Relaxed structures from a DFT study of Sb substituting for Si at the coincidence interface of C54 TiSi2(001) with Ta-terminated WC-type TaN(0001)

They can include metastable forms and reference structures, such as a clean host or a free molecule. Learned potentials proposed many of the starting structures, and made any amorphous part.

A periodic cell (N57SbSi83Ta76Ti42), relaxed in r2SCAN with the first 59 atoms held:
259
Lattice="11.873 4.1324 0 2.3153 12.3972 0 0.4343 0.3208 24.1686" pbc="T T T"
Si 9.677 5.184 0.043
Si 1.862 6.778 0.019
Si 11.534 9.243 0.044
Si 6.886 9.517 0.03
Si 9.254 13.651 0
Si 4.654 2.365 0.056
Si 4.646 5.151 0.074
Si 6.914 6.719 0.055
Si 11.966 6.687 0.053
Ti 7.105 4.066 0.214
Ti 4.449 7.797 0.209
Si 2.211 9.549 0.192
Ti 6.93 12.13 0.25
Si 11.642 14.684 0.176
Ti 2.358 3.856 0.275
Ti 9.185 8.05 0.252
Ti 11.47 12.011 0.262
Ti 2.332 12.211 0.251
Si 2.337 1.17 0.476
Si 9.191 10.695 0.472
N 4.454 2.196 20.539
N 1.575 2.393 20.547
N 8.96 4.377 20.502
N 6.085 4.59 20.497
N 3.201 4.788 20.518
N 10.556 6.762 20.51
N 7.686 6.989 20.485
N 4.837 7.207 20.481
N 1.982 7.398 20.511
N 12.201 9.172 20.499
N 9.325 9.377 20.541
N 6.466 9.595 20.469
N 3.54 9.807 20.475
N 8.063 11.978 20.526
N 5.159 12.203 20.525
N 12.563 14.166 20.527
N 9.671 14.342 20.477
N 14.159 16.542 20.509
N 10.945 11.767 20.552
Ta 7.452 3.585 21.884
Ta 4.952 8.907 21.865
Ta 6.556 11.261 21.943
Ta 8.157 13.649 21.947
Ta 4.6 3.892 22.011
Ta 1.677 4.059 21.974
Ta 11.893 5.793 21.985
Ta 8.993 6.063 21.969
Ta 6.201 6.26 21.992
Ta 3.402 6.442 21.974
Ta 10.73 8.451 21.969
Ta 7.803 8.623 21.984
Ta 2.095 9.028 22.011
Ta 12.369 10.837 21.98
Ta 3.634 11.432 21.972
Ta 11.091 13.462 21.982
Ta 12.641 15.888 22.016
Ta 2.965 1.464 22.104
Ta 9.436 11.041 22.095
Si 5.025 10.939 24.163
Ti 3.363 5.926 2.216
Ti 8.186 5.931 2.203
Si 8.252 3.188 2.3
Si 5.752 4.525 2.286
Si 10.544 4.511 2.306
Si 0.978 4.56 2.291
Si 5.797 7.328 2.279
Si 10.569 7.308 2.258
Si 3.297 8.663 2.295
Ti 5.727 10.057 2.279
Si 12.861 11.481 2.32
Ti 8.135 14.205 2.307
Ti 1.029 1.831 2.391
Si 3.49 3.162 2.381
Si 8.057 8.705 2.354
Ti 10.515 10.037 2.388
Si 3.427 11.455 2.368
Si 8.103 11.481 2.418
Si 5.768 12.796 2.422
Si 10.437 12.805 2.403
Ti 12.87 14.196 2.368
Si 8.129 4.556 4.424
Ti 5.779 5.923 4.434
Ti 10.549 5.931 4.422
Si 3.429 7.296 4.423
Si 8.2 7.298 4.408
Si 5.716 8.647 4.412
Si 1.034 0.402 4.461
Ti 3.429 1.807 4.517
Si 1.08 3.224 4.496
Si 5.846 3.212 4.471
Si 3.369 4.556 4.454
Si 10.485 8.634 4.472
Ti 3.374 10.038 4.45
Ti 8.124 10.054 4.482
Ti 12.891 10.059 4.46
Si 5.775 11.417 4.466
Si 10.524 11.451 4.489
Si 8.091 12.839 4.502
Si 12.85 12.805 4.478
Ti 10.496 14.226 4.481
Si 12.894 15.588 4.47
Si 11.761 5.248 6.538
Ti 6.958 7.984 6.526
Si 4.604 9.329 6.537
Si 2.187 2.497 6.637
Si 6.947 2.495 6.635
Ti 4.596 3.861 6.619
Ti 9.36 3.858 6.593
Si 2.251 5.239 6.626
Si 7.006 5.237 6.594
Si 4.535 6.577 6.583
Si 9.303 6.557 6.553
Ti 2.205 7.964 6.58
Ti 11.702 8 6.613
Si 9.364 9.394 6.567
Si 2.17 10.731 6.564
Si 11.677 10.739 6.59
Si 6.924 10.78 6.572
Ti 4.577 12.135 6.554
Ti 9.324 12.158 6.602
Si 6.99 13.542 6.632
Si 11.721 13.515 6.585
Si 6.899 6.636 8.649
Ti 9.329 7.976 8.633
Si 6.936 9.406 8.611
Si 4.631 10.687 8.59
Si 2.359 1.085 8.686
Si 11.808 6.542 8.664
Si 2.266 9.394 8.664
Si 11.7 9.419 8.745
Si 9.273 10.734 8.677
Ti 11.72 12.13 8.704
Si 11.693 14.85 8.748
Ti 14.075 16.273 8.667
Si 4.604 2.469 8.798
Ti 7.024 3.873 8.841
Si 9.389 5.22 8.751
Si 4.65 5.27 8.75
Si 2.138 6.597 8.765
Ti 4.563 7.98 8.752
Ti 6.981 12.135 8.77
Si 9.408 13.524 8.766
Ti 2.218 3.87 8.854
Si 3.593 11.414 10.548
Si 7.997 8.681 10.571
Ti 1.238 1.757 10.79
Ti 3.374 5.763 10.842
Ti 7.955 6.013 10.795
Ti 10.327 9.976 10.819
Ti 5.78 10.068 10.81
Ti 13.031 14.244 10.808
Si 12.969 11.638 10.904
Si 10.492 12.64 10.882
Ti 8.301 14.4 10.864
Si 3.486 3.101 10.996
Si 8.558 3.209 11.018
Si 5.759 4.627 11.014
Sb 10.472 7.119 10.99
Si 5.708 7.474 11.032
Si 5.849 12.701 11.037
Si 11.132 4.356 11.115
Si 3.438 8.615 11.055
Si 12.71 9.076 11.064
Si 8.095 11.56 11.078
Ta 7.813 8.653 13.142
Ta 3.644 11.476 13.122
Ta 2.98 1.507 13.239
Ta 6.178 6.231 13.241
Ta 11.015 13.49 13.224
Ta 7.382 3.666 13.265
Ta 4.585 3.871 13.252
Ta 1.78 4.052 13.278
Ta 11.941 5.805 13.287
Ta 9.091 6.048 13.296
Ta 10.751 8.476 13.319
Ta 4.936 8.872 13.291
Ta 2.011 9.03 13.267
Ta 12.342 10.78 13.261
Ta 9.47 11.075 13.27
Ta 6.535 11.26 13.302
Ta 12.586 15.781 13.28
Ta 3.319 6.507 13.377
Ta 8.143 13.593 13.364
N 1.582 2.399 14.738
N 8.933 4.37 14.739
N 6.066 4.594 14.747
N 7.703 6.989 14.696
N 9.322 9.381 14.706
N 6.442 9.589 14.713
N 3.54 9.816 14.706
N 10.943 11.774 14.727
N 5.148 12.205 14.702
N 12.54 14.146 14.737
N 9.653 14.379 14.738
N 14.145 16.533 14.704
N 4.463 2.198 14.751
N 3.214 4.812 14.765
N 10.581 6.78 14.762
N 4.841 7.202 14.757
N 1.919 7.417 14.775
N 12.238 9.145 14.757
N 8.052 11.953 14.77
Ta 7.823 8.65 16.146
Ta 3.662 11.475 16.142
Ta 2.962 1.464 16.176
Ta 7.461 3.644 16.171
Ta 4.58 3.858 16.185
Ta 1.708 4.072 16.188
Ta 11.957 5.816 16.176
Ta 9.079 6.042 16.171
Ta 6.205 6.261 16.167
Ta 3.323 6.474 16.194
Ta 10.701 8.43 16.184
Ta 4.938 8.87 16.163
Ta 2.053 9.086 16.174
Ta 12.314 10.824 16.186
Ta 9.434 11.035 16.18
Ta 6.548 11.255 16.172
Ta 11.044 13.428 16.172
Ta 8.161 13.644 16.19
Ta 12.653 15.824 16.17
N 4.46 2.19 17.636
N 1.586 2.405 17.635
N 8.963 4.369 17.618
N 6.082 4.586 17.62
N 3.204 4.799 17.635
N 10.579 6.762 17.627
N 7.702 6.986 17.613
N 4.825 7.2 17.617
N 1.941 7.416 17.632
N 12.2 9.153 17.633
N 9.318 9.375 17.624
N 6.442 9.592 17.608
N 3.552 9.815 17.607
N 10.933 11.763 17.631
N 8.053 11.976 17.63
N 5.161 12.202 17.619
N 12.546 14.156 17.623
N 9.666 14.368 17.625
N 14.158 16.546 17.616
Ta 4.941 8.869 19.047
Ta 2.963 1.466 19.099
Ta 7.465 3.64 19.059
Ta 4.582 3.855 19.083
Ta 1.703 4.074 19.087
Ta 11.955 5.818 19.081
Ta 9.08 6.038 19.069
Ta 6.201 6.254 19.061
Ta 3.327 6.466 19.077
Ta 10.697 8.433 19.08
Ta 7.824 8.655 19.061
Ta 2.058 9.083 19.074
Ta 12.32 10.822 19.083
Ta 9.441 11.039 19.098
Ta 6.554 11.26 19.067
Ta 3.667 11.477 19.063
Ta 11.053 13.425 19.077
Ta 8.166 13.643 19.077
Ta 12.661 15.821 19.075

A periodic cell (N57SbSi83Ta76Ti42), relaxed in r2SCAN with the first 59 atoms held:
259
Lattice="11.873 4.1324 0 2.3153 12.3972 0 0.4343 0.3208 24.1686" pbc="T T T"
Si 9.677 5.184 0.043
Si 1.862 6.778 0.019
Si 11.534 9.243 0.044
Si 6.886 9.517 0.03
Si 9.254 13.651 0
Si 4.654 2.365 0.056
Si 4.646 5.151 0.074
Si 6.914 6.719 0.055
Si 11.966 6.687 0.053
Ti 7.105 4.066 0.214
Ti 4.449 7.797 0.209
Si 2.211 9.549 0.192
Ti 6.93 12.13 0.25
Si 11.642 14.684 0.176
Ti 2.358 3.856 0.275
Ti 9.185 8.05 0.252
Ti 11.47 12.011 0.262
Ti 2.332 12.211 0.251
Si 2.337 1.17 0.476
Si 9.191 10.695 0.472
N 4.454 2.196 20.539
N 1.575 2.393 20.547
N 8.96 4.377 20.502
N 6.085 4.59 20.497
N 3.201 4.788 20.518
N 10.556 6.762 20.51
N 7.686 6.989 20.485
N 4.837 7.207 20.481
N 1.982 7.398 20.511
N 12.201 9.172 20.499
N 9.325 9.377 20.541
N 6.466 9.595 20.469
N 3.54 9.807 20.475
N 8.063 11.978 20.526
N 5.159 12.203 20.525
N 12.563 14.166 20.527
N 9.671 14.342 20.477
N 14.159 16.542 20.509
N 10.945 11.767 20.552
Ta 7.452 3.585 21.884
Ta 4.952 8.907 21.865
Ta 6.556 11.261 21.943
Ta 8.157 13.649 21.947
Ta 4.6 3.892 22.011
Ta 1.677 4.059 21.974
Ta 11.893 5.793 21.985
Ta 8.993 6.063 21.969
Ta 6.201 6.26 21.992
Ta 3.402 6.442 21.974
Ta 10.73 8.451 21.969
Ta 7.803 8.623 21.984
Ta 2.095 9.028 22.011
Ta 12.369 10.837 21.98
Ta 3.634 11.432 21.972
Ta 11.091 13.462 21.982
Ta 12.641 15.888 22.016
Ta 2.965 1.464 22.104
Ta 9.436 11.041 22.095
Si 5.025 10.939 24.163
Ti 3.353 5.918 2.211
Ti 8.175 5.925 2.207
Si 8.242 3.181 2.3
Si 0.967 4.549 2.288
Si 5.742 4.518 2.284
Si 10.536 4.508 2.303
Si 5.787 7.323 2.283
Si 10.558 7.3 2.264
Si 3.287 8.656 2.291
Ti 5.716 10.049 2.282
Si 12.851 11.472 2.316
Ti 8.124 14.197 2.308
Ti 1.019 1.82 2.393
Si 3.478 3.15 2.382
Si 8.048 8.697 2.357
Ti 10.505 10.027 2.388
Si 3.417 11.452 2.373
Si 8.091 11.47 2.419
Si 5.757 12.785 2.425
Si 10.426 12.795 2.396
Ti 12.86 14.189 2.365
Si 3.349 4.544 4.446
Si 8.106 4.545 4.425
Ti 5.759 5.913 4.435
Ti 10.527 5.919 4.428
Si 3.412 7.287 4.416
Si 8.175 7.292 4.419
Si 5.692 8.639 4.422
Ti 3.353 10.03 4.445
Si 1 0.396 4.475
Ti 3.404 1.798 4.519
Si 1.055 3.214 4.496
Si 5.819 3.202 4.472
Si 10.462 8.624 4.478
Ti 8.102 10.046 4.488
Ti 12.868 10.05 4.453
Si 5.751 11.41 4.473
Si 10.499 11.442 4.484
Si 8.066 12.828 4.5
Si 12.825 12.797 4.467
Ti 10.467 14.217 4.474
Si 12.861 15.582 4.463
Ti 6.92 7.962 6.544
Si 4.571 9.343 6.547
Si 2.147 10.754 6.537
Si 2.149 2.476 6.638
Si 6.913 2.484 6.63
Ti 4.564 3.846 6.618
Ti 9.333 3.853 6.595
Si 2.217 5.208 6.608
Si 6.984 5.216 6.601
Si 11.741 5.274 6.574
Si 9.272 6.546 6.554
Si 4.504 6.551 6.574
Ti 2.173 7.944 6.562
Ti 11.672 7.977 6.621
Si 9.328 9.367 6.58
Si 11.648 10.714 6.573
Si 6.893 10.755 6.581
Ti 4.543 12.119 6.572
Ti 9.296 12.143 6.597
Si 6.957 13.521 6.635
Si 11.691 13.511 6.566
Si 2.13 9.41 8.578
Si 6.915 9.385 8.632
Si 4.543 10.691 8.647
Si 2.29 1.075 8.705
Si 2.093 6.558 8.706
Si 6.859 6.584 8.674
Ti 9.326 7.938 8.657
Ti 4.57 7.965 8.692
Si 11.646 9.393 8.747
Si 9.23 10.723 8.672
Ti 11.629 12.117 8.663
Si 11.631 14.841 8.737
Ti 14.018 16.263 8.669
Si 4.56 2.446 8.78
Ti 2.167 3.835 8.836
Ti 6.973 3.856 8.848
Si 9.375 5.211 8.777
Si 4.602 5.265 8.784
Si 11.652 6.59 8.777
Ti 6.927 12.11 8.774
Si 9.346 13.516 8.764
Si 8.077 8.675 10.582
Si 3.453 11.53 10.613
Ti 1.164 1.774 10.804
Ti 8.017 5.96 10.8
Ti 10.286 9.944 10.816
Ti 5.758 10.073 10.815
Si 12.647 11.387 10.759
Ti 12.956 14.219 10.798
Ti 3.123 5.596 10.859
Si 10.405 12.638 10.888
Ti 8.218 14.387 10.857
Si 3.473 3.019 10.999
Si 8.467 3.104 11.023
Si 10.758 4.603 11.008
Si 5.706 4.657 11.015
Si 10.338 7.161 11.024
Si 5.988 7.526 11.048
Sb 3.353 8.442 11.025
Si 5.784 12.686 11.029
Si 12.478 8.703 11.06
Si 8.061 11.543 11.077
Ta 7.831 8.656 13.146
Ta 2.984 1.499 13.248
Ta 4.578 3.865 13.25
Ta 12.365 10.78 13.226
Ta 3.675 11.479 13.155
Ta 11.03 13.499 13.223
Ta 7.376 3.673 13.272
Ta 1.78 4.05 13.278
Ta 11.935 5.803 13.272
Ta 9.118 6.056 13.268
Ta 6.189 6.228 13.257
Ta 10.75 8.451 13.269
Ta 4.97 8.868 13.317
Ta 2.019 9.076 13.326
Ta 9.485 11.081 13.266
Ta 6.551 11.266 13.303
Ta 12.594 15.801 13.254
Ta 3.338 6.509 13.376
Ta 8.155 13.596 13.364
N 1.587 2.397 14.736
N 8.943 4.372 14.728
N 10.587 6.783 14.745
N 7.713 6.989 14.693
N 12.238 9.144 14.734
N 9.335 9.382 14.694
N 6.459 9.592 14.721
N 3.558 9.821 14.733
N 10.954 11.779 14.718
N 5.161 12.206 14.716
N 12.543 14.157 14.743
N 9.662 14.383 14.742
N 14.15 16.536 14.7
N 4.468 2.198 14.753
N 6.066 4.594 14.753
N 3.219 4.815 14.764
N 4.851 7.203 14.773
N 1.934 7.413 14.775
N 8.062 11.954 14.772
Ta 7.833 8.65 16.145
Ta 2.968 1.466 16.179
Ta 7.467 3.646 16.17
Ta 4.584 3.859 16.186
Ta 1.711 4.073 16.182
Ta 11.962 5.818 16.169
Ta 9.085 6.043 16.162
Ta 6.212 6.262 16.171
Ta 3.329 6.473 16.199
Ta 10.708 8.432 16.169
Ta 4.946 8.871 16.174
Ta 2.059 9.086 16.184
Ta 12.321 10.823 16.175
Ta 9.444 11.036 16.175
Ta 6.557 11.256 16.176
Ta 3.668 11.478 16.152
Ta 11.05 13.43 16.171
Ta 8.168 13.646 16.191
Ta 12.658 15.828 16.166
N 4.464 2.19 17.637
N 1.588 2.406 17.634
N 8.968 4.371 17.615
N 6.086 4.587 17.622
N 3.206 4.799 17.636
N 10.583 6.764 17.62
N 7.708 6.987 17.613
N 4.83 7.2 17.622
N 1.943 7.415 17.633
N 12.203 9.155 17.627
N 9.325 9.376 17.62
N 6.449 9.593 17.612
N 3.557 9.816 17.615
N 10.939 11.763 17.627
N 8.06 11.977 17.631
N 5.167 12.203 17.623
N 12.549 14.159 17.625
N 9.67 14.37 17.625
N 14.161 16.549 17.616
Ta 2.964 1.467 19.1
Ta 7.468 3.64 19.059
Ta 4.584 3.856 19.084
Ta 1.704 4.074 19.084
Ta 11.956 5.819 19.078
Ta 9.083 6.039 19.066
Ta 6.204 6.254 19.062
Ta 3.328 6.465 19.078
Ta 10.7 8.434 19.076
Ta 7.828 8.655 19.06
Ta 4.944 8.869 19.05
Ta 2.059 9.084 19.077
Ta 12.321 10.821 19.081
Ta 9.444 11.039 19.096
Ta 6.557 11.261 19.069
Ta 3.669 11.479 19.066
Ta 11.055 13.425 19.077
Ta 8.168 13.643 19.077
Ta 12.662 15.822 19.074

A periodic cell (N57SbSi83Ta76Ti42), relaxed in r2SCAN with the first 59 atoms held:
259
Lattice="11.873 4.1324 0 2.3153 12.3972 0 0.4343 0.3208 24.1686" pbc="T T T"
Si 9.677 5.184 0.043
Si 1.862 6.778 0.019
Si 11.534 9.243 0.044
Si 6.886 9.517 0.03
Si 9.254 13.651 0
Si 4.654 2.365 0.056
Si 4.646 5.151 0.074
Si 6.914 6.719 0.055
Si 11.966 6.687 0.053
Ti 7.105 4.066 0.214
Ti 4.449 7.797 0.209
Si 2.211 9.549 0.192
Ti 6.93 12.13 0.25
Si 11.642 14.684 0.176
Ti 2.358 3.856 0.275
Ti 9.185 8.05 0.252
Ti 11.47 12.011 0.262
Ti 2.332 12.211 0.251
Si 2.337 1.17 0.476
Si 9.191 10.695 0.472
N 4.454 2.196 20.539
N 1.575 2.393 20.547
N 8.96 4.377 20.502
N 6.085 4.59 20.497
N 3.201 4.788 20.518
N 10.556 6.762 20.51
N 7.686 6.989 20.485
N 4.837 7.207 20.481
N 1.982 7.398 20.511
N 12.201 9.172 20.499
N 9.325 9.377 20.541
N 6.466 9.595 20.469
N 3.54 9.807 20.475
N 8.063 11.978 20.526
N 5.159 12.203 20.525
N 12.563 14.166 20.527
N 9.671 14.342 20.477
N 14.159 16.542 20.509
N 10.945 11.767 20.552
Ta 7.452 3.585 21.884
Ta 4.952 8.907 21.865
Ta 6.556 11.261 21.943
Ta 8.157 13.649 21.947
Ta 4.6 3.892 22.011
Ta 1.677 4.059 21.974
Ta 11.893 5.793 21.985
Ta 8.993 6.063 21.969
Ta 6.201 6.26 21.992
Ta 3.402 6.442 21.974
Ta 10.73 8.451 21.969
Ta 7.803 8.623 21.984
Ta 2.095 9.028 22.011
Ta 12.369 10.837 21.98
Ta 3.634 11.432 21.972
Ta 11.091 13.462 21.982
Ta 12.641 15.888 22.016
Ta 2.965 1.464 22.104
Ta 9.436 11.041 22.095
Si 5.025 10.939 24.163
Ti 3.361 5.93 2.214
Ti 8.185 5.936 2.205
Si 8.252 3.194 2.3
Si 5.752 4.533 2.286
Si 10.544 4.517 2.307
Si 0.977 4.564 2.288
Si 5.796 7.335 2.283
Si 10.567 7.309 2.258
Si 3.297 8.669 2.295
Ti 5.725 10.062 2.283
Si 12.86 11.487 2.318
Ti 8.134 14.211 2.306
Ti 1.029 1.833 2.394
Si 3.489 3.166 2.381
Si 8.056 8.709 2.353
Ti 10.514 10.041 2.386
Si 3.424 11.464 2.377
Si 8.101 11.486 2.416
Si 5.766 12.799 2.424
Si 10.435 12.81 2.397
Ti 12.869 14.202 2.367
Si 8.126 4.562 4.428
Ti 5.775 5.93 4.44
Ti 10.544 5.938 4.428
Si 3.426 7.302 4.423
Si 8.193 7.305 4.415
Si 5.705 8.653 4.42
Si 1.016 0.411 4.479
Ti 3.42 1.817 4.516
Si 1.074 3.232 4.494
Si 5.837 3.221 4.467
Si 3.366 4.562 4.453
Si 10.49 8.639 4.468
Ti 3.367 10.043 4.455
Ti 8.115 10.059 4.478
Ti 12.889 10.065 4.454
Si 5.764 11.426 4.473
Si 10.517 11.456 4.483
Si 8.08 12.845 4.495
Si 12.843 12.812 4.471
Ti 10.487 14.233 4.476
Si 12.889 15.597 4.473
Ti 6.947 7.992 6.539
Si 9.351 9.361 6.549
Si 2.173 2.517 6.637
Si 6.941 2.516 6.622
Ti 4.592 3.873 6.619
Ti 9.361 3.882 6.601
Si 2.247 5.242 6.621
Si 7.008 5.254 6.603
Si 11.764 5.306 6.572
Si 4.527 6.59 6.589
Si 9.296 6.577 6.557
Ti 2.193 7.968 6.573
Ti 11.701 8.007 6.617
Si 4.597 9.352 6.554
Si 2.167 10.749 6.566
Si 11.669 10.735 6.574
Si 6.919 10.766 6.574
Ti 4.57 12.151 6.574
Ti 9.316 12.169 6.59
Si 11.712 13.53 6.572
Si 6.981 13.562 6.622
Si 6.945 9.403 8.643
Si 4.574 10.711 8.629
Si 9.339 10.698 8.594
Si 2.301 1.135 8.694
Si 6.879 6.645 8.678
Ti 9.346 7.976 8.668
Si 2.242 9.391 8.655
Si 11.719 9.418 8.749
Ti 6.906 12.144 8.712
Ti 11.727 12.134 8.671
Si 9.401 13.559 8.728
Si 11.696 14.864 8.739
Ti 14.034 16.3 8.656
Si 4.586 2.465 8.809
Ti 7.012 3.893 8.837
Si 4.629 5.282 8.758
Si 9.397 5.253 8.777
Si 2.142 6.601 8.753
Si 11.674 6.633 8.781
Ti 4.554 7.998 8.759
Ti 2.201 3.875 8.857
Si 8.042 8.594 10.61
Si 3.402 11.413 10.58
Ti 1.16 1.794 10.806
Ti 8.008 5.991 10.798
Ti 5.74 10.038 10.809
Ti 10.355 9.987 10.806
Si 10.684 12.795 10.798
Ti 13.034 14.277 10.805
Ti 3.303 5.736 10.851
Si 12.959 11.598 10.88
Ti 8.375 14.506 10.869
Si 3.479 3.067 11.005
Si 8.562 3.212 11.026
Si 10.79 4.638 11.02
Si 5.728 4.693 11.009
Si 10.357 7.195 11.017
Si 5.697 7.445 11.025
Sb 8.113 11.666 11.041
Si 3.421 8.6 11.057
Si 12.58 8.823 11.054
Si 5.473 12.588 11.05
Ta 3.659 11.472 13.138
Ta 2.975 1.507 13.248
Ta 4.587 3.865 13.249
Ta 7.814 8.638 13.158
Ta 12.352 10.763 13.234
Ta 11.023 13.486 13.223
Ta 7.383 3.667 13.267
Ta 1.78 4.047 13.28
Ta 11.933 5.806 13.28
Ta 9.113 6.055 13.264
Ta 6.184 6.23 13.251
Ta 10.755 8.44 13.265
Ta 4.934 8.862 13.291
Ta 2.015 9.033 13.263
Ta 9.487 11.04 13.321
Ta 6.509 11.251 13.324
Ta 12.599 15.794 13.259
Ta 3.327 6.503 13.377
Ta 8.146 13.593 13.37
N 1.583 2.396 14.74
N 8.943 4.367 14.726
N 6.069 4.592 14.748
N 10.583 6.778 14.747
N 7.709 6.981 14.696
N 12.237 9.134 14.742
N 9.327 9.365 14.71
N 6.442 9.583 14.723
N 3.54 9.811 14.71
N 10.951 11.768 14.728
N 5.147 12.205 14.717
N 12.541 14.147 14.727
N 9.656 14.375 14.74
N 14.148 16.532 14.7
N 4.467 2.198 14.757
N 3.219 4.81 14.765
N 4.845 7.199 14.764
N 1.922 7.411 14.765
N 8.052 11.953 14.782
Ta 7.826 8.644 16.15
Ta 3.661 11.473 16.146
Ta 2.964 1.464 16.18
Ta 7.465 3.642 16.169
Ta 4.583 3.857 16.186
Ta 1.709 4.069 16.184
Ta 11.959 5.813 16.171
Ta 9.082 6.038 16.162
Ta 6.208 6.258 16.169
Ta 3.325 6.471 16.193
Ta 10.704 8.426 16.174
Ta 4.939 8.867 16.166
Ta 2.053 9.082 16.17
Ta 12.317 10.818 16.178
Ta 9.438 11.031 16.188
Ta 6.55 11.252 16.18
Ta 11.047 13.425 16.17
Ta 8.164 13.642 16.196
Ta 12.655 15.821 16.163
N 4.461 2.189 17.638
N 1.586 2.403 17.635
N 8.966 4.368 17.614
N 6.084 4.584 17.621
N 3.205 4.797 17.635
N 10.581 6.76 17.622
N 7.705 6.982 17.613
N 4.827 7.197 17.618
N 1.941 7.414 17.629
N 12.201 9.151 17.629
N 9.321 9.371 17.624
N 6.443 9.589 17.611
N 3.551 9.812 17.608
N 10.937 11.76 17.631
N 8.055 11.974 17.635
N 5.162 12.2 17.623
N 12.548 14.155 17.621
N 9.669 14.367 17.625
N 14.158 16.545 17.615
Ta 4.941 8.867 19.048
Ta 2.963 1.465 19.1
Ta 7.467 3.639 19.058
Ta 4.583 3.855 19.084
Ta 1.703 4.073 19.085
Ta 11.955 5.817 19.079
Ta 9.081 6.037 19.066
Ta 6.202 6.253 19.061
Ta 3.327 6.465 19.076
Ta 10.699 8.431 19.077
Ta 7.825 8.653 19.062
Ta 2.058 9.082 19.073
Ta 12.321 10.82 19.081
Ta 9.443 11.037 19.1
Ta 6.554 11.259 19.07
Ta 3.667 11.477 19.064
Ta 11.054 13.424 19.077
Ta 8.167 13.642 19.079
Ta 12.661 15.82 19.073
